Calculated properties

At the PBEsol level, Cr$_{5}$WOs$_{2}$S$_{8}$ [No. 1] shows an enthalpy of formation of -0.5 eV atom⁻¹.

According to PET-OMat-S (machine-learned potential), Mg$_{5}$Pb$_{3}$S$_{4}$Se$_{2}$Te$_{2}$ [No. 107] has an enthalpy of formation of -0.8 eV atom⁻¹.

At the r2SCAN level, Hf4NbVGe4 [P4/m, #83] shows an enthalpy of formation of -0.7 eV atom⁻¹.

At the PET-OMat-S (machine-learned potential) level, Sc$_{5}$S$_{6}$ [No. 12] shows an enthalpy of formation of -2.0 eV atom⁻¹.